crystal  system  theory  remark  result
Si2=N• dangling bond near the Si4O5N2/Si(001) interface  3.7 Å into the amorphous Si4O5N2 from interface 2, total charge 0, reaction: N-H + H′2 → N-H′ + HH′  r2SCAN+rVV10 + transition-state theory with a kT/h prefactor  one path at one site in one model; not checked against measurements  log10 kf (kf in s⁻¹, ZPE-corrected) at 125 °C -27.7; log10 kf (kf in s⁻¹, ZPE-corrected) at 400 °C -10.9; log10 of the backward rate constant in s⁻¹, including ZPE correction, at 125 °C -25.6; log10 of the backward rate constant in s⁻¹, including ZPE correction, at 400 °C -9.6
dissociation of adsorbed CH2C(O)CHC(CH)O into adsorbed CH2C(O)CHC(C)O and H on Ru(0001)  -  r2SCAN+rVV10//rev-vdW-DF2  the same calculation in rev-vdW-DF2 missed its lab check  forward activation barrier from the adsorbed reactant 0.41 eV
polar orthorhombic (Pca21) ZrO2 with Ce on 12.5% of the cation sites  ε_biax = 0%, (111) film, one Zr28Ce4O64 SQS, monodomain, axes: 1 long, 3 along P (P = 0 in fluorite)  PBEsol  not checked against measurements  e33 -1.58 C/m²; e31 -1.26 C/m²; e32 -1.59 C/m²; e15 -0.15 C/m²; e24 0.79 C/m²
free-standing (101) slab of polar orthorhombic (Pca21) HfO2 with 4 cation layers  polar c axis, bare surfaces  HSE06 on r2SCAN+rVV10 geometries  not checked against measurements; includes the effect of the field from its faces' net charge  surface excess energy per unit area relative to the parent crystal, averaged over both sides 1.785 J m⁻²; energy above the bulk monoclinic (P21/c) polymorph 1086.3 meV per cation